Simulation summary

Crystal, Space group, Method, Result
O8 Rb1 Se2 Tl1, R-3, r²SCAN, mean net atomic charge of Rb from Bader analysis 0.91 e; mean net atomic charge of Tl from Bader analysis 1.82 e; mean net atomic charge of Se from Bader analysis 2.95 e; mean net atomic charge of O from Bader analysis -1.08 e
Ti2ZnN, Cmcm, r²SCAN, reflectance at 450 nm 50 %; reflectance at 550 nm 53 %; reflectance at 633 nm 52 %; reflectance at 650 nm 53 %